Simulation summary

Crystal	Space group	Theory	Result
DyPd2Pb	Fm-3m	r2SCAN	volume per atom 20 Å^3/atom
Pb2ZrTiO6	P4mm	a calculation of effective masses (r2SCAN on HSE06's structure, without spin-orbit coupling)	hole effective mass in the heaviest direction 1.20 mₑ; splitting between the top two valence bands at the VBM 0.00 eV; minimum energy separation to the next conduction band for states near the CBM 0.09 eV; minimum splitting between the top two valence bands near the VBM 0.00 eV